According to DD-PBE0 on HSE06 geometries, a S–vacancy defect pair (S_C–V_Si) in 4H-silicon carbide (4H polytype, charge 0, spin 1, on the hexagonal site of C and the hexagonal site of Si, about Cs symmetry, nucleus: Si with 4 C at 1.83 to 1.91 Å, 1.83 Å from the atom with the most spin, mean of 2 alike, the lower in isotropic coupling's size of 2 such) has a net spin on the atom (in its Voronoi cell) of 0.010 electrons.

At the LAK on r2SCAN geometries level, a Zn atom (neighbours O at 1.97, 2.00, 2.16 and 2.17 Å; H at 1.76 Å; nearest metal Zn at 2.66 Å; 1.76 Å from the defect) at an O vacancy holding one H (charge -1; as H on metal; the missing O was bonded to 2 In and 2 Zn; nearest metals Zn at 1.9 Å, In at 1.9 Å, Zn at 2.4 Å, In at 2.6 Å and Zn at 3.0 Å) in amorphous In-Zn oxide (In:Zn = 1:2) (remark: such values missed their lab check; a learned potential made the glass; it may ionize in a larger cell; metals trap two of the electrons, and in HSE06 such forms are almost never as stable as charge +1; the sign means little, as η is near 1) shows a quadrupole coupling C_Q of ⁶⁷Zn of 15.9 MHz and a field-gradient asymmetry η of 0.91.

At the HSE06 on r2SCAN geometries level, a Ga atom (bonded to 4 O; 3.47 Å from the defect) at interstitial H (charge +1; as a hydroxyl; nearest metals Ga at 2.4 Å, Zn at 2.5 Å, In at 2.6 Å, In at 2.8 Å and Zn at 3.4 Å) in In-Ga-Zn oxide (amorphous, 1:4:1 metal atomic ratio) (remark: such values missed their lab check; a learned potential made the glass) shows a quadrupole coupling C_Q of ⁷¹Ga of 19.2 MHz.

According to HSE06-D3(BJ)//r2SCAN+rVV10, the etch step *Ti + *OH + HI(g) → *Ti-I + H2O(g) (HI turning OH into H2O) on hydroxylated anatase TiO2(001), with 4.7 terminal OH per nm² (1.28 nm² cell) (remark: not checked against measurements; a barrierless path may exist; a better way to the gas may need less; a higher saddle may lie on the way; the saddle covers only a later part of the step; the saddle may be that of another motion) has an overall barrier (largest rise from any state to a later one, desorption included) of 1.83 eV.

According to r2SCAN+rVV10//rev-vdW-DF2, dissociation of adsorbed SiHCl3 into SiCl3* and H* on the Ni/Si-terminated (111) surface of NiSi at a Cp precoverage of 1.9 nm⁻² (surface cell area 1.54 nm²) (remark: the same calculation in rev-vdW-DF2 missed its lab check on clean surfaces' barriers; the saddle is mainly another motion than the bond's breaking) has an activation barrier from the adsorbed reactant of 0.22 eV and an energy of the transition state relative to the gas-phase reactant of -0.27 eV.

According to DFT (LDA), a 6-layer WS2 multilayer with the stacking sequence AbA CaC AbA CaC AbA BcB (bottom-up stacking notation, uppercase anions) (remark: not checked against measurements; the LDA lacks long-range dispersion) has an interlayer binding energy (per interface) of 12.09 meV/Å².

According to RPBE+D4, C diffusion along the coincidence interface of Ir(111) with two sheets of graphene (13 surface cells on 16 of graphene, rotated 13.9°, with graphene strained by -0.5% and -0.5%) (remark: the same calculation in r2SCAN missed its lab check; an idealized interface) has an energy of the substitutional C above the most stable state of C there of 2.63 eV and an energy of the interstitial C above the most stable state of C there of 0.00 eV.

At the r2SCAN molecular dynamics level, the recoil ejection of O from the surface of initially bare Ge(100), with buckled dimers (p(2×2)), then modified (added O: 1.6 per nm²) (kick along the outward normal to the O atom, which has 2 O-Ge bonds to the surface and lies 0.10 Å below the highest atom, 1.28 nm² cell at 0 K, one trajectory after a recoil of 7.325 eV) shows a rise of the O (at 5.93 fs) of 0.54 Å, a rise of the O (at 13.09 fs) of 1.06 Å, a rise of the O (at 22.77 fs) of 1.57 Å, a rise of the O (at 34.34 fs) of 2.06 Å, a rise of the O (at 47.28 fs) of 2.54 Å and a rise of the O (at 63.71 fs) of 3.07 Å.

According to r2SCAN+rVV10, a polar tetragonal (P4mm) PbZr0.5Ti0.5O3(001) slab between the (001) faces of two short-circuited chromium electrodes (16 cation planes thick, ending in (Zr,Ti)O2 below and PbO above, ordered alloy, bcc Cr strained to fit the film, abrupt single-domain model) (remark: not checked against measurements; an energy is sensitive to spin) has an energy difference between the polarities (polarized up minus down) of 0.17 J/m².

At the DD-r2SCAN level, a Ge–N defect pair (Ge_Ga–N_O) in monoclinic gallium oxide (ground-state configuration in each charge state) (remark: not checked against measurements) shows a lowest principal value of the elastic dipole (positive if it expands the crystal) (charge 0) of -0.2 eV, a middle principal value of the elastic dipole (positive if it expands the crystal) (charge 0) of 0.3 eV and a highest principal value of the elastic dipole (positive if it expands the crystal) (charge 0) of 2.7 eV.

According to DFT (r2SCAN), Br_S at the (111) intrinsic stacking fault in zinc sulfide (ZnS) (F-43m, #216) (charge state +1) (remark: not checked against measurements) has a segregation energy (on the site nearest the fault plane, negative if bound, from the side of the polar fault on which the guest's energy is lower) of -0.001 eV and a segregation energy (on the lowest site near the fault, negative if bound, from the side of the polar fault on which the guest's energy is lower) of -0.012 eV.

At the transition-state theory on r2SCAN+rVV10 level, the reaction Al-N + H2 → Al-H + H-N of one molecule with one Al-N bond in amorphous Al3O3N network (one typical bond, r(Al–N) = 1.97 Å, CN(attacked Al) = 3 O + 2 N, CN(leaving N) = 4 Al, θ at N = 88°, 98°, 124° relative to the bond) (remark: not checked against measurements; a learned potential made the glass; other bonds change too; may be several orders of magnitude too high; the search is unsure in glasses with a metal; no tunnelling or back reaction) shows a log10 of the rate constant in s⁻¹ (once the molecule is beside the bond, 25 °C) of -14.3 and a log10 of the rate per bond in s⁻¹ (in equilibrium with the gas at 1 bar, 25 °C) of -39.1.